Computed values

[DFT-r2SCAN] thallium lead silicide (Tl5PbSi3) [No. 15]: density = 8.95 g cm⁻³, decomposition energy ΔEd (compound minus competing phases) = 39 meV/atom, cohesion energy = 2.99 eV/atom, DOS at the Fermi level = 0.32 per eV per atom
[DFT-r2SCAN] cobalt nickel silicide (CoNiSi4) [No. 166]: density = 5.03 g cm⁻³, decomposition energy ΔEd (compound minus competing phases) = -25 meV/atom, cohesion energy = 5.10 eV/atom, DOS at the Fermi level = 0.17 per eV per atom
[r2SCAN+rVV10] gold tin telluride (AuSnTe3) [No. 160]: density = 8.35 g cm⁻³, decomposition energy ΔEd (compound minus competing phases) = 45 meV/atom, cohesion energy = 3.07 eV/atom, DOS at the Fermi level = 0.47 per eV per atom
[DFT-r2SCAN] strontium yttrium tin antimonide (SrYSnSb3) [No. 166]: density = 5.63 g cm⁻³, decomposition energy ΔEd (compound minus competing phases) = 30 meV/atom, cohesion energy = 3.65 eV/atom, DOS at the Fermi level = 0.21 per eV per atom
[r2SCAN+rVV10] SbAsSe4 [No. 14]: density = 5.36 g cm⁻³, decomposition energy ΔEd (compound minus competing phases) = 11 meV/atom, cohesion energy = 2.94 eV/atom
[r2SCAN+rVV10] WO3 [P-421c]: density = 7.47 g cm⁻³, decomposition energy ΔEd (compound minus competing phases) = -65 meV/atom, cohesion energy = 6.54 eV/atom; vs experimental value: WO3 (P21/c): density = 7.16 g/cm³ (crystalline, approximate), cohesive energy = 2439.8 kJ/mol (enthalpy of atomisation at 298.15 K)
[r2SCAN+rVV10] In33As28S7 [No. 146]: density = 5.31 g cm⁻³, decomposition energy ΔEd (compound minus competing phases) = 30 meV/atom, cohesion energy = 3.26 eV/atom, DOS at the Fermi level = 0.07 per eV per atom
[r2SCAN+rVV10] α-GeSe [No. 62]: density = 5.37 g cm⁻³, cohesion energy = 3.60 eV/atom; vs experimental value: density = 5.6 g/cm³, cohesive energy = 642 kJ/mol (heats of formation)
[DFT-r2SCAN] BeWN2 [P3m1]: density = 10.21 g cm⁻³, cohesion energy = 5.94 eV/atom, DOS at the Fermi level = 0.401 per eV per atom
[DFT-r2SCAN] ZnPtO2 [Pm]: density = 10.08 g cm⁻³, decomposition energy ΔEd (compound minus competing phases) = 88 meV/atom, cohesion energy = 4.20 eV/atom, DOS at the Fermi level = 0.07 per eV per atom
[r2SCAN+U] calcium silver vanadium oxide (CaAg2VO4) [No. 2]: density = 5.24 g cm⁻³, decomposition energy ΔEd (compound minus competing phases) = 39 meV/atom, DOS at the Fermi level = 0.04 per eV per atom
[r2SCAN+rVV10] ZrAs2O5 [P21/c]: density = 4.86 g cm⁻³, decomposition energy ΔEd (compound minus competing phases) = 65 meV/atom, cohesion energy = 5.47 eV/atom
[DFT-r2SCAN] Ca9La3Ni3Ti5TaN18 [No. 42]: density = 4.68 g cm⁻³, decomposition energy ΔEd (compound minus competing phases) = 60 meV/atom, cohesion energy = 5.52 eV/atom, DOS at the Fermi level = 0.10 per eV per atom
[DFT-PBEsol] vanadium nickel germanide (VNiGe) [No. 62]: density = 7.99 g cm⁻³, decomposition energy ΔEd (compound minus competing phases) = -1 meV/atom, DOS at the Fermi level = 0.91 per eV per atom
[DFT-r2SCAN] lithium strontium copper sulfide (Li3SrCuS3) [No. 160]: density = 3.13 g cm⁻³, decomposition energy ΔEd (compound minus competing phases) = 19 meV/atom, cohesion energy = 3.90 eV/atom
[DFT-r2SCAN] scandium hafnium silicide (ScHfSi) [No. 129]: density = 6.92 g cm⁻³, cohesion energy = 5.65 eV/atom, DOS at the Fermi level = 0.594 per eV per atom